Simulation summary

Calculations on Sn3GaIn4Ba2 in P-4m2 with r²SCAN yield an avg. Im ε_inter for λ from 800 to 2500 nm of 26.
Calculations on NaAuC2 in P4/mmm with r²SCAN yield a mean Na Bader volume of 9.7 Å³, a mean Au Bader volume of 32.2 Å³ and a mean C Bader volume of 15.2 Å³.
With r2SCAN+rVV10, we obtain for CePb3Tl2Se6 in C2/m an average QTAIM charge of Tl of 0.52 e, an average QTAIM charge of Pb of 0.95 e, an average QTAIM charge of Ce of 1.82 e and an average QTAIM charge of Se of -0.95 e.
With r2SCAN+U shifted to the HSE06 gap, we obtain for Ni2Fe3W(PO4)6 in R3 a n∞ of 1.89, an ε_inf of 3.56, a RI at 589 nm of 2.02, a Δn(λ → ∞) of 0.023, a Δn at 589 nm of 0.126 and an optical absorption edge at 1 μm⁻¹ (direct transitions only) of 2.24 eV.
Calculations on HfLa3Sb5 in P6_3/mcm with r2SCAN+rVV10 yield a nearest-neighbour Hf–Sb distance of 2.93 Å, a minimum Sb–Sb interatomic distance of 3.18 Å and a nearest-neighbour La–Sb distance of 3.25 Å.
With r²SCAN, we obtain for Ti3La4O12 in P-1 a mean La Bader volume of 17.7 Å³, a mean Ti Bader volume of 6.8 Å³ and a mean O Bader volume of 13.0 Å³.
Calculations on ScLiCs2I6 in P-3m1 with r2SCAN+rVV10 yield a bulk modulus of 14 GPa.
Calculations on Sn3Ir2 in C2/c with r²SCAN yield a 5d-projected electron count per Ir site in the occupied bands of 8.2, a centroid of the occupied Ir 5d PDOS (EF = 0) of -2.96 eV, a 5s-projected electron count per Sn site in the occupied bands of 1.5, a centroid of the occupied Sn 5s PDOS (EF = 0) of -7.64 eV, a 5p-projected electron count per Sn site in the occupied bands of 2.4 and a centroid of the occupied Sn 5p PDOS (EF = 0) of -3.52 eV.